nitrogen impurity at the CSL Σ3 (111)[1-10] symmetric tilt boundary in face-centred cubic rhodium, 0.75 nm² per solute atom; RPBE (remark: the same calculation in r2SCAN missed its lab check); ΔE_seg for the lowest-energy segregation site, bulk Rh interstitial reference (negative = attractive) 0.00 eV